{"formula": "Sc4Co2IrCu", "sg": "#166", "xc": "r2SCAN meta-GGA", "field gradient Vzz (Ir) [×10²¹ V/m²]": 2.36, "field gradient's asymmetry (Ir)": 0.89}
{"formula": "Ac2AuIrO8", "sg": "P-1", "xc": "r2SCAN meta-GGA", "field gradient Vzz (Au) [×10²¹ V/m²]": -21.0, "field gradient's asymmetry (Au)": 0.96, "quadrupole coupling size (Au) [MHz]": 278, "highest NQR line (Au) [MHz]": 159}
{"formula": "Ba5Ga2N4", "sg": "Cmce", "xc": "r²SCAN+rVV10", "field gradient Vzz (Ga) [×10²¹ V/m²]": 14.1, "field gradient's asymmetry (Ga)": 0.60, "quadrupole coupling size (Ga) [MHz]": 58.2, "highest NQR line (Ga) [MHz]": 30.8}
{"formula": "Ni6PtB3", "sg": "#11", "xc": "r2SCAN meta-GGA", "field gradient Vzz (Pt) [×10²¹ V/m²]": -9.04, "field gradient's asymmetry (Pt)": 0.49}
{"formula": "BaLaPtTe3", "sg": "Cmcm", "xc": "r²SCAN+rVV10", "field gradient Vzz (Pt) [×10²¹ V/m²]": -12.1, "field gradient's asymmetry (Pt)": 0.42}
{"formula": "CrRuIr2", "sg": "#123", "xc": "r2SCAN meta-GGA", "field gradient Vzz (Ir) [×10²¹ V/m²]": -4.76, "field gradient's asymmetry (Ir)": 0.55, "quadrupole coupling size (Ir) [MHz]": 93.8, "highest NQR line (Ir) [MHz]": 49.2}
{"formula": "PdAgAu2Sn6", "sg": "#14", "xc": "r2SCAN meta-GGA", "field gradient Vzz (Au) [×10²¹ V/m²]": 11.6, "field gradient's asymmetry (Au)": 0.16, "quadrupole coupling size (Au) [MHz]": 153, "highest NQR line (Au) [MHz]": 76.8}
{"formula": "Na5AuSe12", "sg": "#4", "xc": "r²SCAN+rVV10", "field gradient Vzz (Au) [×10²¹ V/m²]": 21.7, "field gradient's asymmetry (Au)": 0.09, "quadrupole coupling size (Au) [MHz]": 287, "highest NQR line (Au) [MHz]": 144}
{"formula": "SrAuBi2", "sg": "#63", "xc": "r²SCAN+rVV10", "field gradient Vzz (Au) [×10²¹ V/m²]": 14.0, "field gradient's asymmetry (Au)": 0.02, "quadrupole coupling size (Au) [MHz]": 186, "highest NQR line (Au) [MHz]": 92.8}
{"formula": "Hg(HF)2(AsF6)2", "sg": "P-1", "xc": "r²SCAN+rVV10", "field gradient Vzz (Hg) [×10²¹ V/m²]": -10.7, "field gradient's asymmetry (Hg)": 0.73, "quadrupole coupling size (Hg) [MHz]": 101, "highest NQR line (Hg) [MHz]": 54.5}
{"formula": "Ba3RhPt6B2", "sg": "#166", "xc": "r2SCAN meta-GGA", "field gradient Vzz (Pt) [×10²¹ V/m²]": 19.8, "field gradient's asymmetry (Pt)": 0.86, "field gradient Vzz (B) [×10²¹ V/m²]": -0.13}
{"formula": "SrCa3Ni", "sg": "#221", "xc": "r2SCAN meta-GGA", "field gradient Vzz (Sr) [×10²¹ V/m²]": 0.00, "field gradient Vzz (Ca) [×10²¹ V/m²]": -3.32, "field gradient's asymmetry (Ca)": 0.00, "quadrupole coupling size (Ca) [MHz]": 3.27, "highest NQR line (Ca) [MHz]": 0.702, "field gradient Vzz (Ni) [×10²¹ V/m²]": 0.00}
{"formula": "IrAu2Sn4", "sg": "#12", "xc": "r2SCAN meta-GGA", "field gradient Vzz (Ir) [×10²¹ V/m²]": 7.37, "field gradient's asymmetry (Ir)": 0.50, "quadrupole coupling size (Ir) [MHz]": 145, "highest NQR line (Ir) [MHz]": 75.7, "field gradient Vzz (Au) [×10²¹ V/m²]": -20.4, "field gradient's asymmetry (Au)": 0.18}
{"formula": "YPtCuGe2", "sg": "#119", "xc": "r2SCAN meta-GGA", "field gradient Vzz (Pt) [×10²¹ V/m²]": -3.66, "field gradient's asymmetry (Pt)": 0.00}
{"formula": "MnFeIrGe", "sg": "#31", "xc": "r2SCAN meta-GGA", "field gradient Vzz (Ir) [×10²¹ V/m²]": 5.47, "field gradient's asymmetry (Ir)": 0.20, "quadrupole coupling size (Ir) [MHz]": 108, "highest NQR line (Ir) [MHz]": 54.3}
{"formula": "C24H16Au2N8Pt", "sg": "P-1", "xc": "r²SCAN+rVV10", "field gradient Vzz (Au) [×10²¹ V/m²]": -90.2, "field gradient's asymmetry (Au)": 0.09, "quadrupole coupling size (Au) [MHz]": 1192, "highest NQR line (Au) [MHz]": 597}
{"formula": "LaPtGa", "sg": "#187", "xc": "r2SCAN meta-GGA", "field gradient Vzz (Pt) [×10²¹ V/m²]": 43.7, "field gradient's asymmetry (Pt)": 0.00}
{"formula": "Zr2RhAu", "sg": "#123", "xc": "r2SCAN meta-GGA", "field gradient Vzz (Au) [×10²¹ V/m²]": -7.52, "field gradient's asymmetry (Au)": 0.00, "quadrupole coupling size (Au) [MHz]": 99.5, "highest NQR line (Au) [MHz]": 49.7}
{"formula": "Ba2AuZn3In4", "sg": "#115", "xc": "r2SCAN meta-GGA", "field gradient Vzz (Au) [×10²¹ V/m²]": 1.31, "field gradient's asymmetry (Au)": 0.00}
{"formula": "Sc2Rh5Ir", "sg": "#55", "xc": "r2SCAN meta-GGA", "field gradient Vzz (Ir) [×10²¹ V/m²]": -10.9, "field gradient's asymmetry (Ir)": 0.06}
{"formula": "LaZn", "sg": "Cmcm", "xc": "r2SCAN meta-GGA", "field gradient Vzz (La) [×10²¹ V/m²]": 7.36, "field gradient's asymmetry (La)": 0.16, "quadrupole coupling size (La) [MHz]": 36.6, "highest NQR line (La) [MHz]": 7.83}
{"formula": "Ba2PdAu", "sg": "#123", "xc": "r2SCAN meta-GGA", "field gradient Vzz (Au) [×10²¹ V/m²]": 4.06, "field gradient's asymmetry (Au)": 0.00, "quadrupole coupling size (Au) [MHz]": 53.6, "highest NQR line (Au) [MHz]": 26.8}
{"formula": "CrPd3Pt4", "sg": "#139", "xc": "r2SCAN meta-GGA", "field gradient Vzz (Pt) [×10²¹ V/m²]": -2.80, "field gradient's asymmetry (Pt)": 0.06}
{"formula": "Ti6Co5Ir", "sg": "#71", "xc": "r2SCAN meta-GGA", "field gradient Vzz (Ir) [×10²¹ V/m²]": -3.07, "field gradient's asymmetry (Ir)": 0.71, "quadrupole coupling size (Ir) [MHz]": 60.5, "highest NQR line (Ir) [MHz]": 32.7}